bismuth telluride (Bi₇Te₅) in No. 164 / r2SCAN+rVV10 / formation energy per atom -0.16 eV atom⁻¹
Sc₃Sb₃N₂ in No. 164 / r2SCAN / formation energy per atom -1.19 eV atom⁻¹
radium hafnium telluride (RaHfTe₃) in No. 63 / r2SCAN+rVV10 / formation energy per atom -1.35 eV atom⁻¹
gamma′-V₂O₅ / r2SCAN / formation energy per atom -2.44 eV atom⁻¹; vs measured: V2O5 (Pmmn): formation enthalpy -373 kcal/mol (298 K)
barium iridium oxide (Ba₂IrO₄) in No. 15 / r2SCAN / formation energy per atom -2.13 eV atom⁻¹
barium copper tungsten oxide (Ba₂CuWO₆) in No. 139 / r2SCAN / formation energy per atom -2.50 eV atom⁻¹
NaZr₇Al₆C₁₀Bi₂ in No. 164 / r2SCAN / formation energy per atom -0.64 eV atom⁻¹
calcium cadmium oxide (Ca₇CdO₈) in No. 225 / r2SCAN / formation energy per atom -2.98 eV atom⁻¹
strontium zirconium niobium telluride (Sr₅ZrNb₃Te₆) in No. 139 / PBEsol / formation energy per atom -1.20 eV atom⁻¹
intermetallic Ni₃ZnGa₂ in No. 164 / r2SCAN / formation energy per atom -0.35 eV atom⁻¹
NaSr₄SiS₄ in No. 50 / r2SCAN / formation energy per atom -1.96 eV atom⁻¹
potassium scandium fluoride (K₃ScF₆) in No. 206 / r2SCAN / formation energy per atom -3.53 eV atom⁻¹
Sr₄NiFeGe₂O₁₂ in No. 123 / r2SCAN / formation energy per atom -2.24 eV atom⁻¹
BiMg2ScO6 in R3 / r2SCAN / formation energy per atom -2.49 eV atom⁻¹
Hf₇N₇Te₃ in No. 187 / PBEsol / formation energy per atom -1.50 eV atom⁻¹
Ba4AgGa6AsSe10S6 in Pm / r2SCAN / formation energy per atom -1.19 eV atom⁻¹